DFT results

Si(OCH3)4 + CH3SH → Si(OCH3)3(SCH3) + CH3OH (gas-phase protonolysis) / transition-state theory with Eckart tunneling on ωB97M-V//ωB97X-D3(BJ) (remark: this method missed its lab check on rates) / log10 of the high-pressure-limit rate constant (cm³ molecule⁻¹ s⁻¹) at 100 °C: -34.0 / log10 of the high-pressure-limit rate constant (cm³ molecule⁻¹ s⁻¹) at 200 °C: -30.0 / log10 of the high-pressure-limit rate constant (cm³ molecule⁻¹ s⁻¹) at 300 °C: -27.3 / log10 of the high-pressure-limit rate constant (cm³ molecule⁻¹ s⁻¹) at 400 °C: -25.4
hydroxylated (0001) surface of α-Al2O3, with terminal and bridging OH at 5.1 and 5.1 nm⁻² respectively, etch step *Al + *OH + HBr(g) → *Al-Br + H2O(g) (HBr turning OH into H2O), 1.37 nm² cell / r2SCAN+rVV10 (remark: other bonds change too; the saddle covers only a later part of the step) / Δμ_z per cell (TS − initial surface, z pointing out of the surface): 0.47 e Å
4H-SiC, magnesium incorporated on the silicon sublattice, 4H polytype, charge +1, C3v symmetry, local vibrational mode: the highest of 3, mostly of atoms other than the defect's Mg, 2-fold degenerate, in a phonon gap / PBEsol at r2SCAN's lattice (remark: its lab check passed, but had no case like this) / harmonic frequency ω: 651 cm^-1
MgF2(110) surface, reaction Mg(N2H4)* + 2 F* → Mg vacancy + MgF2(N2H4)(g) at a top Mg atom (originally bonded to 5 F), 1.58 nm² cell / HSE06-D3(BJ)//r2SCAN+rVV10 (remark: not checked against measurements) / energy required for desorption of the etch product: 6.62 eV
transition state in the aqueous oxidation of the Ge-Ge bond of GeH(GeH3)2-GeH3 (a cluster model of germanium) by H2O2 with NH3, 3 further explicit waters, etchant at 1 mol/L, its parts already together, one-step oxidation; at this point: 2 Ge-O bonds form, Ge-Ge breaks and O-O breaks / ωB97M-V/SMD//B3LYP-D4 / Wiberg bond index (WBI) for the Ge-Ge bond to the departing group: 0.72 / IAO atomic charge at the Ge centre: 0.12 e / leaving-germanium IAO charge: 0.40 e / Wiberg index for the partially formed Ge-O bond: 0.25
Ru [No. 194], (0001) cleavage through a layer of substitutional V on Ru sites, 3.95 V per nm² or 1 per 4 primitive cells of the plane, neutral cell, cut between atomic planes 2.13 Å apart / r²SCAN (remark: this method missed its lab check; r2SCAN probably overstates the clean faces' magnetism) / change in relaxed cleavage energy per vanadium atom (energy of segregation from the crystal to the cleaved surface, negative means embrittlement): 0.07 eV / change in relaxed work of separation ΔW_sep/W_sep,0 relative to the pure crystal: 0.8 %
ZrN(100), starting from the clean surface, with 2.4 N per nm² each exchanged for 3 Cl, reaction N(surface) + 3/2 Cl2(g) → 3 Cl(surface) + 1/2 N2(g), 0.84 nm² cell / r2SCAN+rVV10 (remark: not checked against measurements) / integral reaction energy at this coverage, averaged from zero coverage: -6.34 eV
wurtzite GaN [P63mc], Al on Ga's site next to Mn on Ga's site, charge -1, spin 5/2, about C1 symmetry, nucleus: Ga with 4 N at 1.90 to 1.96 Å, 3.18 Å from the atom with the most spin / r2SCAN on HSE06 geometries (remark: the isotropic part lacks core polarization; in a test radical the isotropic part was over 25% off the all-electron value) / Fermi contact term for ⁶⁹Ga: 10.4 MHz / dipolar hyperfine coupling T(⁶⁹Ga) (A∥ = A_iso + 2T): 0.53 MHz
post-reactive complex for SiH3N(CH3)2 + BBr3 → SiH2BrN(CH3)2 + BHBr2 (ligand exchange, gas phase), singlet / r2SCAN-D4//ωB97X-D3(BJ) (remark: not checked against measurements) / enthalpy minus the summed enthalpies of the isolated reactants, all at 298 K: -139.6 kJ/mol
β-Si3N4(0001) with 6.0 OH and 6.0 NH per nm², band of the Si-O stretch of OH bonded to Si (3 modes per cell) at the reacting site after the step O-H* + Hf(NMe2)4 → O-Hf(NMe2)3* + HNMe2, 1.5 nm² cell / rev-vdW-DF2 (remark: such values missed their lab check in r2SCAN+rVV10; the product may have lower forms) / intensity-weighted band centre (harmonic): 883 cm^-1
acid dissociation [Hg(HSO4)(H2O)5]⁺ ⇌ [Hg(SO4)(H2O)5] + H⁺ in water, ligand, in any protonation state: sulfate / PBE0-D3(BJ)/SMD//B3LYP-D4 with 12 explicit outer waters (remark: the same calculation in ωB97M-V/SMD missed its lab check; the method's mean absolute error on like measurements is 2.2 log units) / acidity constant pK_a at 25 °C: 0.2
W2N (tungsten nitride) [No. 141], unsupported (001) film with a thickness of 0.79 nm, made, 12 atomic layers, both faces W-terminated and cut 0.14 Å above the next N layer / PBEsol on rescaled r2SCAN geometries (remark: not checked against measurements) / excess energy with respect to bulk at 0 K: 0.424 eV per atom / excess energy normalized by the nominal surface area at 0 K: 2.23 J m-2
antipolar Pbca-Hf0.5Zr0.5O2 with 6.25% of the host cations replaced by thulium and 1.56% of the oxygen sites left vacant to compensate, stress-free, one quasi-random Hf15Zr15Tm2O63 cell / LDA (remark: not checked against measurements) / smallest of the three pseudocubic lattice parameters: 4.981 Å / length of the middle pseudocubic axis: 5.041 Å / pseudocubic long-axis length: 5.202 Å
CH3OH* → CH2OH* + H* on Cp-precovered Mo(321) (2.4 Cp/nm²), 1.67 nm² cell / RPBE//rev-vdW-DF2 (remark: the layer has a lower arrangement that the search missed) / reverse barrier height, E_b,rev, from products at infinite separation on the surface: 1.20 eV
an extra Ga atom in amorphous SiOₓ with x = 1.75, charge +1, mean over cells / HSE06 on r2SCAN geometries (remark: not checked against measurements; the glass is a bond-switching model) / E_m for migration 10 Å away from the lowest-energy site: 0.65 eV
Rh(EtCp)(cod) adsorbed on Rh(211) precovered with 7.9 NH per nm², 1.78 nm² cell, cod: 1,5-cyclooctadiene / rev-vdW-DF2 / longest carbon-carbon bond length in the adsorbate: 1.54 Å / longest rhodium-carbon bond length in the adsorbate: 2.31 Å
unsupported 6-cation-layer HfO2 (001) slab cleaved from the monoclinic P21/c phase, 2×1 cell, bare, doped with 2 Sm for Hf and 1 O vacancy per 53 Å² cell, dopants in the outermost cation layer / LDA on r2SCAN+rVV10 geometries (remark: not checked against measurements; includes a lasting rearrangement of the host) / Sm doping energy relative to bixbyite Sm2O3 as reactant and monoclinic HfO2 as product: -0.650 eV per Sm / dopant-induced shift in the vacuum-level step ΔE_vac (dopant side minus far side): -1.34 eV
elementary step CH2CNCCH* → CHCN* + CH2C* on CoSi2(110) with mixed Co/Si termination / rev-vdW-DF2 (remark: this method missed its lab check; the barrier may be far too high, as the path may not begin at the reactant's lowest pose) / activation energy from the adsorbed reactant: 1.58 eV / transition-state energy relative to the gas-phase reactant: -2.55 eV
cubic AlP, iridium incorporated on the aluminum sublattice / r2SCAN with HSE06 band edges (remark: such peaks were too low in GaN) / luminescence peak if a centre of charge +1 captures an electron radiatively: 0.87 eV
TiN(111) terminated by a full O layer in the next N positions, with H bound to one O in three, band of the antisymmetric Ti-O stretch of OH bonded to three Ti (2 modes per cell) at the reacting site before the step O-H* + SiMe3(NMe2) → O-SiMe3* + HNMe2, 0.9 nm² cell / GGA-PBEsol (remark: not checked against measurements; an idealized termination; less sure, as it couples to atoms that were held) / infrared band strength per cell for out-of-plane polarisation: 0.0 km/mol
o-ZrO2 (Pca2₁, polar), (101) film at -2% biaxial strain, uniform polarization reversal with oxygen crossing the cation planes, through Pbcm / r2SCAN+rVV10 / mean anion shift relative to the cation sublattice: 0.659 Å / path-averaged effective charge of an anion: -2.01 e
Si(110) surface with all other surface sites capped by H, reaction CH3* + H* → CH4(g) (recombinative desorption) at two top atoms that face each other across a trough (Ge-CH3 and Ge-H), 1.25 nm² cell / HSE06-D3(BJ)//r2SCAN+rVV10 with a ωB97M-V cluster correction (remark: r2SCAN+rVV10 missed its lab check on barriers; a state with two lone dangling bonds may have a lower, spin-polarized form) / barrier height with respect to the start of the path: 2.78 eV
SiO2 (amorphous, surface OH: 4.1 nm⁻²), band of the antisymmetric deformation of CH3 bonded to C (mixed with the scissor of CH2 bonded to C and N; 3 modes per cell) at the reacting site after the step (O)2Hf(NEtMe)2* + H2O → (O)2Hf(NEtMe)(OH)* + HNEtMe (earlier: Hf(NEtMe)4 binds at O-H and loses NEtMe as HNEtMe, then the grafted group loses NEtMe as HNEtMe to another O-H), 1.5 nm² cell / r2SCAN+rVV10 (remark: not checked against measurements; one small patch, and a learned potential made the glass; the product may have lower forms) / infrared band strength per cell for out-of-plane polarisation: 6.6 km/mol
organosilicate glass (SiCOH) with 25% of its bridges as Si-CH2-Si (Si32C16O48H32 model), reaction Si-O + CH3OH → Si-OCH3 + H-O of one molecule with one Si-O bond, at one 1.64 Å bond picked for a low transition state, with the attacked Si bonded to 3 O and 1 C, and the leaving O to 2 Si at an angle of 131° to the bond, in the product / r2SCAN+rVV10 (remark: the glass is a bond-switching model) / Bader charge on Si at the site of attack: 3.14 e / QTAIM charge of the leaving O atom: -1.49 e / atoms-in-molecules (AIM) net charge of the molecule's oxygen: -1.39 e / Bader charge q(H) of the transferred atom: 0.66 e